Simulation summary

SOGGA run on Sr3Ca3Sn2O (strontium calcium tin oxide) (P-3m1), 2 + 2 superlattice finished: ΔH_f = -1.04 eV/atom
PET-MAD-S 1.6 (machine-learned potential) run on VWB4 (vanadium tungsten boride) (Pmmm), 1 + 1 superlattice finished: ΔH_f = -0.45 eV/atom
vdW-DF-cx run on ZrIr2Si (zirconium iridium silicide) (Cmcm) finished: electronic density of states near the Fermi level (within about 0.4 eV) = 0.568 states/eV per atom
PET-OMat-S (machine-learned potential) run on MnCoFe6Pd2Ni2 (Pm), 1 + 1 superlattice finished: mean atomic volume = 12.1 A^3/atom